When a Ga atom (neighbours O at 1.82, 1.85, 1.86 and 1.87 Å; nearest metal Ga at 3.05 Å; 5.21 Å from the defect) at an O vacancy holding one H (charge 0; as H on metal; the missing O was bonded to 4 Ga; nearest metals Ga at 1.7 Å, Ga at 2.2 Å, Ga at 2.2 Å, Ga at 2.3 Å and Ga at 3.4 Å) in Ga<sub>2</sub>O<sub>3</sub> with an amorphous structure is calculated with HSE06 on r2SCAN geometries (remark: not checked against measurements; a learned potential made the glass; this method's Ga and In couplings were 30 to 70% too small in two measured radicals; the isotropic part lacks core polarization; this form is never the stable one in HSE06), the ⁶⁹Ga isotropic hyperfine coupling constant is 82.0 MHz, the ⁶⁹Ga principal hyperfine coupling (smallest in magnitude) is 80.0 MHz, the ⁶⁹Ga hyperfine tensor eigenvalue of second-largest magnitude is 80.0 MHz and the principal ⁶⁹Ga hyperfine coupling constant of largest magnitude is 86.0 MHz.